Computed values

We ran CCSD(T)//ωB97X-D3(BJ) on electron attachment to an isolated SiCl₃(OSiH₃) molecule with dissociation into neutral SiCl₃ and the SiH₃O⁻ anion (remark: not checked against measurements) and found that its thermochemical reaction threshold ΔE(0 K) is 2.64 eV.
We ran r²SCAN+rVV10 on rescaled rev-vdW-DF2 geometries on B in place of one Ti atom in the top plane of the Si/Ti-terminated C54-TiSi2(131) surface (c > b > a cell setting, B does not stay on the site when relaxed) (remark: the same calculation in rev-vdW-DF2 missed its lab check on pure metals; metastable, as the impurity lies lower away from the site) and found that its substitutional incorporation energy (B source: gaseous BH₃ minus 3/2 H₂, Ti sink: crystalline Ti) is 1.67 eV.
When B on the Si site in beta-silicon nitride (charge state -1, free-carrier scattering neglected, defect concentration 1 × 10²⁰ cm⁻³, directionally averaged) is calculated with HSE06 (partly with r²SCAN force constants) + T-matrix and Boltzmann transport (remark: the same calculation in r2SCAN missed its lab check on dopants that give free carriers; the defect's scattering is probably a little low; this method makes the pure crystal's conductivity far too high; a defect's relative effect may be much too large), the drop in κ_lat at room temperature is 17 %.
We ran r²SCAN+rVV10 on a freestanding corundum-type Al₂O₃ (α phase, R3̄c) nanosheet with (011̄2) faces and a thickness of 3 cation layers (4.8 x 4.8 x 13.0 Å reference cell for hkl, uncovered surfaces) (remark: not checked against measurements) and found that its average bond length of 2-fold coordinated O at the surface with the higher vacuum level is 1.71 Å, its mean QTAIM charge of O coordinated by 2 cations at the surface with the higher vacuum level is -1.61 e, its average bond length of 3-fold coordinated O at the surface with the higher vacuum level is 1.81 Å and its mean QTAIM charge of O coordinated by 3 cations at the surface with the higher vacuum level is -1.66 e.
We ran ωB97M-V/C-PCM//B3LYP-D4 on the aqueous cleavage of the Si-N bond of SiF-NH at a corner of the cage Si4(NH)6, whose other corners bear H (a cluster model of silicon nitride) by acid hydrolysis with H3O⁺ (associative pathway, 3 additional explicit waters, etchant concentration 1 mol/L) (remark: this method missed its lab check) and found that its ΔGRC relative to isolated reactants (T = 25 °C) is -1.3 kJ/mol, its G_rel of the 1st TS (forming Si–O bond, 25 °C, zero at separated reactants) is 9.5 kJ/mol, its ΔG of the adduct intermediate with respect to the separate reactants at 25 °C is -24.8 kJ/mol, its ΔG_TS2 (Si-N breaking + 3 H transfers, T = 25 °C, relative to the free reactants) is -23.1 kJ/mol and its G_rel of the product complex (25 °C, reference: infinitely separated reactants) is -130.1 kJ/mol.
When the gas-phase reaction BMe2(iPr) → BHMe2 + propene is calculated with ωB97M(2)//PBE0-D3(BJ) (remark: not checked against measurements), the 298 K reaction enthalpy is 122.3 kJ/mol.
When the reaction Ta((CH3)3CN)(N(CH3)2)3(g) + 2 SiH3N(CH3)2(g) → TaSi2(s) + CH3C(CH2)CH3(g) + 4 CH3NCH2(g) + 2 HCN(g) + 15/2 H2(g) is calculated with r²SCAN+rVV10//rev-vdW-DF2 (remark: this method missed its lab check, putting depositions too far uphill), the reaction energy from total electronic energies is 10.44 eV, the Gibbs free energy change at 200 °C for gaseous reactants and products each at 1 bar is 1.45 eV, the Gibbs free energy change at 300 °C for gaseous reactants and products each at 1 bar is -0.10 eV and the Gibbs free energy change at 400 °C for gaseous reactants and products each at 1 bar is -1.67 eV.
We ran rev-vdW-DF2//r²SCAN+rVV10 on methanethiol adsorbed on pristine Cu(111) (surface cell area 0.88 nm²) (remark: this method missed its lab check on desorption) and found that its adsorption energy for molecular (undissociated) adsorption, negative if favorable is -0.69 eV.